Task: estimate the HSE06 result for a neutral selenium vacancy in tetragonal CdZn2SeTe2 [I-4m2, no. 119] (30-atom host supercell).
Answer: calculated largest eigenvalue gap in the neighborhood of the Fermi level 2.043 eV and calculated energy separation between the highest filled and lowest empty states 2.043 eV

Task: estimate the r2SCAN result for rhombohedral NiGeO3(0001) [R-3, no. 148] (18.2 Å slab).
Answer: electron affinity 3.5 eV